Computed values

α-BaZn2As2 in Pnma, p-type carriers
functional: HSE06+SOC
Seebeck coefficient (1e+18 cm⁻³ doping, 900 K): 310 uV/K
Seebeck coefficient (1e+19 cm⁻³ doping, 900 K): 373 uV/K
Seebeck coefficient (1e+20 cm⁻³ doping, 900 K): 205 uV/K
Seebeck coefficient (1e+21 cm⁻³ doping, 900 K): 77 uV/K

monoclinic SrO2 (strontium peroxide) in C2/c, p-type carriers
functional: HSE06+SOC
Seebeck coefficient (1e+18 cm⁻³ doping, 900 K): 895 uV/K
Seebeck coefficient (1e+19 cm⁻³ doping, 900 K): 696 uV/K
Seebeck coefficient (1e+20 cm⁻³ doping, 900 K): 498 uV/K
Seebeck coefficient (1e+21 cm⁻³ doping, 900 K): 301 uV/K

CsLi2(OH)3 in P21/m, electrons
functional: HSE06+SOC
Seebeck coefficient (1e+18 cm⁻³ doping, 900 K): -549 uV/K
Seebeck coefficient (1e+19 cm⁻³ doping, 900 K): -352 uV/K
Seebeck coefficient (1e+20 cm⁻³ doping, 900 K): -168 uV/K

As2Se2S in C2/m, holes
functional: r2SCAN+SOC
remark: The undoped crystal's own electrons and holes change the coefficient by 10 μV/K or more up to 10¹⁸ per cm³ at 600 K and up to 10¹⁹ at 900 K, and the second set's often at heavier doping and lower temperature too. Those values, of which some even have their sign reversed, hang on the gap, and on giving electrons and holes the same relaxation time. r2SCAN usually makes a gap too narrow. HSE06 gives these bands a gap of 1.08 eV
Seebeck coefficient (1e+18 cm⁻³ doping, 900 K): -84 uV/K
Seebeck coefficient (1e+19 cm⁻³ doping, 900 K): 452 uV/K
Seebeck coefficient (1e+20 cm⁻³ doping, 900 K): 311 uV/K
Seebeck coefficient (1e+21 cm⁻³ doping, 900 K): 126 uV/K

monoclinic Pb4Zr3TiO12 (PZT 75/25) in Cm, electrons in the conduction band
functional: r2SCAN+SOC
Seebeck coefficient (1e+18 cm⁻³ doping, 900 K): -666 uV/K
Seebeck coefficient (1e+19 cm⁻³ doping, 900 K): -468 uV/K
Seebeck coefficient (1e+20 cm⁻³ doping, 900 K): -279 uV/K
Seebeck coefficient (1e+21 cm⁻³ doping, 900 K): -121 uV/K

WMoO6 in Amm2, electrons
functional: r2SCAN+SOC
Seebeck coefficient (1e+18 cm⁻³ doping, 900 K): -704 uV/K
Seebeck coefficient (1e+19 cm⁻³ doping, 900 K): -506 uV/K
Seebeck coefficient (1e+20 cm⁻³ doping, 900 K): -310 uV/K
Seebeck coefficient (1e+21 cm⁻³ doping, 900 K): -124 uV/K

monoclinic Ba(BrO3)2 (barium bromate) in C2/c, electrons in the conduction band
functional: HSE06+SOC
Seebeck coefficient (1e+18 cm⁻³ doping, 900 K): -748 uV/K
Seebeck coefficient (1e+19 cm⁻³ doping, 900 K): -549 uV/K
Seebeck coefficient (1e+20 cm⁻³ doping, 900 K): -351 uV/K
Seebeck coefficient (1e+21 cm⁻³ doping, 900 K): -153 uV/K

hexagonal dysprosium palladium antimonide (DyPdSb) in P6_3mc, electrons in the conduction band
functional: r2SCAN+SOC
remark: The undoped crystal's own electrons and holes change the coefficient by 10 μV/K or more up to 10²¹ per cm³ at 300 K, up to 10²¹ at 600 K and up to 10²¹ at 900 K, and the second set's often at heavier doping and lower temperature too. Those values hang on the overlap, and on giving electrons and holes the same relaxation time. In the DFT code and without spin-orbit coupling, HSE06 gives these bands no gap
Seebeck coefficient (1e+18 cm⁻³ doping, 900 K): -4 uV/K
Seebeck coefficient (1e+19 cm⁻³ doping, 900 K): -6 uV/K
Seebeck coefficient (1e+20 cm⁻³ doping, 900 K): -20 uV/K
Seebeck coefficient (1e+21 cm⁻³ doping, 900 K): -80 uV/K

BaCuGaF6 in C2, electrons
functional: r2SCAN+SOC
Seebeck coefficient (1e+18 cm⁻³ doping, 900 K): -583 uV/K
Seebeck coefficient (1e+19 cm⁻³ doping, 900 K): -386 uV/K
Seebeck coefficient (1e+20 cm⁻³ doping, 900 K): -197 uV/K

monoclinic magnesium gallium oxide (MgGa4O7) in C2/c, p-type carriers
functional: r2SCAN+SOC
Seebeck coefficient (1e+18 cm⁻³ doping, 900 K): 838 uV/K
Seebeck coefficient (1e+19 cm⁻³ doping, 900 K): 640 uV/K
Seebeck coefficient (1e+20 cm⁻³ doping, 900 K): 442 uV/K
Seebeck coefficient (1e+21 cm⁻³ doping, 900 K): 248 uV/K

tetragonal Bi2MgO6 (magnesium bismuthate) in P4_2/mnm, p-type carriers
functional: r2SCAN+SOC
remark: The undoped crystal's own electrons and holes change the coefficient by 10 μV/K or more up to 10¹⁹ per cm³ at 300 K, up to 10²⁰ at 600 K and up to 10²⁰ at 900 K, and the second set's often at heavier doping and lower temperature too. Those values, of which some even have their sign reversed, hang on the gap, and on giving electrons and holes the same relaxation time. r2SCAN usually makes a gap too narrow. HSE06 gives these bands a gap of 1.09 eV
Seebeck coefficient (1e+18 cm⁻³ doping, 900 K): -122 uV/K
Seebeck coefficient (1e+19 cm⁻³ doping, 900 K): -108 uV/K
Seebeck coefficient (1e+20 cm⁻³ doping, 900 K): 116 uV/K
Seebeck coefficient (1e+21 cm⁻³ doping, 900 K): 142 uV/K

monoclinic calcium silver magnesium fluoride (CaAg2MgF6) in P2_1/c, p-type carriers
functional: r2SCAN+SOC
remark: The holes are so heavy that they may hop rather than move in bands, which the calculation assumes
Seebeck coefficient (1e+18 cm⁻³ doping, 900 K): 929 uV/K
Seebeck coefficient (1e+19 cm⁻³ doping, 900 K): 731 uV/K
Seebeck coefficient (1e+20 cm⁻³ doping, 900 K): 533 uV/K
Seebeck coefficient (1e+21 cm⁻³ doping, 900 K): 335 uV/K